DFT results

LiVTe2 (P63/mmc) was studied in HSE06 (remark: without LO-TO splitting), where its highest zone-center phonon equals 346 cm⁻¹. Li2InAlS2Se2 (C2) was studied in M06-2X, where its calculated smallest direct gap equals 5.864 eV.